{"compound": "ScTiPd6", "space_group": "P4/mmm", "system": "neutral Pd vacancy (next to 8 Pd and 4 Ti), 32-atom cell, from the pure elements", "method": "r²SCAN+rVV10", "defect formation energy [eV]": 2.09}
{"compound": "WMo2Se6", "system": "sheet", "method": "HSE06 hybrid DFT", "computed widest gap near the Fermi level [eV]": 2.075, "computed gap between filled and empty levels [eV]": 2.075}
{"compound": "TaNbAs4", "space_group": "P1, triclinic", "method": "r2SCAN meta-GGA", "bulk modulus [GPa]": 139}
{"compound": "Cd4SnS5", "space_group": "I4/mmm, tetragonal", "system": "neutral missing Cd atom (v(Cd)) (site 2 of 2), simulation box of 50 atoms", "method": "optB88-vdW", "density of states within about 0.4 eV of the Fermi level [states/eV per atom]": 0.136}
{"compound": "In2GaAs2Sb", "space_group": "I-4m2", "method": "DFT (PBEsol)", "remark": "without LO-TO splitting", "top optical phonon [cm-1]": 228}
{"compound": "Cu4PtAg4", "space_group": "I4/mmm", "method": "MACE-MPA-0 (machine-learned potential)", "elastic constant C44 [GPa]": 57.07, "highest zone-centre vibration of the computed cell [cm⁻¹]": 173.7, "Poisson's ratio (Hill average)": 0.359, "longitudinal speed of sound in a polycrystal [km/s]": 3.756, "transverse speed of sound in a polycrystal [km/s]": 1.760, "elastic Debye temperature [K]": 238.1}
{"compound": "La2Au4GaGe3", "space_group": "P-4m2, tetragonal", "system": "Tl dopant on a Ga site (Tl(Ga)), on 1 of 4 sublattice sites", "method": "r2SCAN meta-GGA", "substitution energy [eV]": 1.01}
{"compound": "Ni8N", "space_group": "Fm-3m, cubic", "system": "(111) facet, t_film = 12.3 Å", "method": "PBEsol+DMFT", "largest lasting moment of a d shell in the paramagnet [μB]": 0.766, "largest instantaneous moment of a d shell [μB]": 1.069, "mass enhancement of the quasiparticles": 2.546}
{"compound": "Pt5Ni3Cu8", "space_group": "C2/m, monoclinic", "system": "Au dopant on a Pt site (Au(Pt)) (site 1 of 3), on 1 of 15 sublattice sites", "method": "optB88-vdW", "remark": "doubtful: it includes the strain energy of another functional's geometry", "substitution energy [eV]": 0.38}
{"compound": "Nb3V2W3", "space_group": "Cmmm, orthorhombic", "method": "rMS-RPBEl", "volume [Å³/atom]": 15.9}
{"compound": "LaCr2P2", "space_group": "I4/mmm, tetragonal", "system": "(101) facet, t_film = 7.1 Å", "method": "r²SCAN+SOC", "computed band gap [eV]": 0.00}
{"compound": "CsBr3 (caesium tribromide)", "space_group": "Pnma, orthorhombic", "system": "Te dopant on a Br site (Te(Br)) (4-fold site), on 1 of 24 sublattice sites", "method": "r2SCAN meta-GGA", "computed widest gap near the Fermi level [eV]": 1.721, "computed gap between filled and empty levels [eV]": 0.619}
{"compound": "SrLa4", "space_group": "I4/mmm", "method": "PET-OMat-S (machine-learned potential)", "remark": "without LO-TO splitting", "top optical phonon [cm-1]": 93}
{"compound": "Au4In5Sn3", "space_group": "Fmm2, orthorhombic", "system": "neutral missing In atom (v(In)) (site 1 of 3), supercell size: 24 atoms, reference: pure elements", "method": "HSE06 hybrid DFT", "remark": "doubtful: it includes the strain energy of another functional's geometry", "defect formation energy [eV]": 0.82}
{"compound": "AlTiTaO6", "space_group": "P42nm, tetragonal", "system": "(100) facet, t_film = 4.6 Å", "method": "HSE06 hybrid DFT", "computed smallest direct gap [eV]": 4.977}
{"compound": "V6AuSi", "space_group": "Pm-3", "system": "neutral Au-on-V antisite, 32-atom cell, from the pure elements", "method": "r²SCAN+D3(BJ)", "remark": "doubtful: it includes the strain energy of another functional's geometry", "defect formation energy [eV]": 0.71}
{"compound": "MgTi2Nb", "space_group": "P4/mmm", "system": "(110) surface, 11.7 Å film", "method": "optB88-vdW", "work function [eV]": 4.37}
{"compound": "pyrite-type palladium dinitride", "system": "O dopant on a N site (O(N)), on 1 of 32 sublattice sites", "method": "AM05", "computed gap between filled and empty levels [eV]": 0.000}
{"compound": "CaNiRuGe2", "space_group": "I-4m2, tetragonal", "system": "(100) facet, t_film = 8.0 Å", "method": "vdW-DF3-opt2", "remark": "doubtful: it includes the strain energy of another functional's geometry", "surface energy [J/m2]": 1.61}
{"compound": "Hf3Ta3NbC7", "space_group": "P1, triclinic", "system": "neutral missing Ta atom (v(Ta)) (site 3 of 3), supercell size: 28 atoms, reference: pure elements", "method": "DFT-LDA", "remark": "doubtful: it includes the strain energy of another functional's geometry", "defect formation energy [eV]": 6.89}
{"compound": "Sc3Zn4Si2", "space_group": "P-62m", "method": "HISS", "density of states within about 0.2 eV of the Fermi level [states/eV per atom]": 0.267}
{"compound": "Ti3Se5", "space_group": "P-1, triclinic", "system": "neutral missing Se atom (v(Se)) (site 4 of 5), 32-site supercell, μ_Ti at the Ti-rich limit", "method": "r²SCAN-L", "remark": "doubtful: it includes the strain energy of another functional's geometry", "defect formation energy [eV]": 1.38}
{"compound": "AsSe2", "system": "sheet", "method": "HISS", "computed widest gap near the Fermi level [eV]": 1.761, "computed gap between filled and empty levels [eV]": 1.761}
{"compound": "Pd6CuGa5", "space_group": "P2/m, monoclinic", "system": "(001) facet, t_film = 6.1 Å", "method": "r2SCAN meta-GGA", "surface energy [J/m2]": 1.07}
{"compound": "HfZrSe2Te2", "space_group": "P-3m1, trigonal", "system": "neutral missing Zr atom (v(Zr)), supercell size: 48 atoms, reference: pure elements", "method": "optB88-vdW", "remark": "doubtful: it includes the strain energy of another functional's geometry", "defect formation energy [eV]": 5.01}
{"compound": "Zr2TiS6", "space_group": "C2/m, monoclinic", "method": "PET-MAD-S 1.6+D3(BJ) (machine-learned potential)", "bulk modulus [GPa]": 41}
{"compound": "Be3ZnCd2Se3Te3", "space_group": "P31m, trigonal", "system": "(10-10) facet, t_film = 6.1 Å", "method": "revTPSS", "computed band gap [eV]": 2.17}
{"compound": "Sc2Co3Al", "space_group": "R-3m", "system": "Cd substituting for Al, 1 in 4", "method": "HISS", "remark": "doubtful: the cells may be in different spin or electronic states, so their differences needn't come from the stated change", "density of states within about 0.4 eV of the Fermi level [states/eV per atom]": 0.441}
{"compound": "HgGa2Po4", "space_group": "I-42m, tetragonal", "system": "(101) facet, t_film = 16.5 Å", "method": "PET-MAD-S 1.6 (machine-learned potential)", "surface energy [J/m2]": 0.35}
{"compound": "BaSrNCl", "space_group": "R3m, rhombohedral", "system": "(11-20) facet, t_film = 7.9 Å", "method": "HSE06 hybrid DFT", "computed smallest direct gap [eV]": 1.614}
{"compound": "YRu6As4", "space_group": "P-6m2, hexagonal", "system": "Pb dopant on an As site (Pb(As)) (9-fold site), on 1 of 12 sublattice sites", "method": "DFT (PBEsol)", "density of states within about 0.4 eV of the Fermi level [states/eV per atom]": 0.618}
{"compound": "Co5NiCu", "space_group": "R3m, rhombohedral", "system": "(11-20) facet, t_film = 6.1 Å", "method": "DFT (PBEsol)", "density of states within about 0.2 eV of the Fermi level [states/eV per atom]": 1.093, "spin polarisation near the Fermi level [%]": -73.81, "largest spin moment on one atom [μB]": 1.892}